- bare NiSi(010), in the setting Pnma, whose b is the shortest axis, surface Ni atom (bonded to 5 Si, and to Ni of the adsorbate; 0.1 Å below the adsorbate-free surface's top heavy atom) beside reacted Ni(CO)4 (split into C3NiO3 (on Ni and Si) and CO (on Ni)), coverage 0.89 per nm²: RPBE ΔSCF on r2SCAN+rVV10 geometries (remark: its lab check passed, but had no case like this; the thin slab distorts; the surface is metastable, as it has a lower form; other products may be lower) Ni 2p3/2 BE shift from the substrate signal -0.71 eV